Calculated properties

bare W(110) slab, reaction HfCp(NMe2)3 → Hf(C5H5)(NMe2)2* + NMe2* (HfCp(NMe2)3 = (cyclopentadienyl)tris(dimethylamido)hafnium) at a full inhibitor layer of benzotriazole (bound by benzotriazole → C6H5N3*; 2.0 per nm²), slab cell with a surface area of 1.48 nm² by r2SCAN+rVV10 (remark: an unconfirmed saddle) => Bader charge of the reacting W atom at the transition state 0.54 e, Bader charge of the reacting Hf atom at the transition state 2.26 e, Bader charge of the reacting N atom at the transition state -1.16 e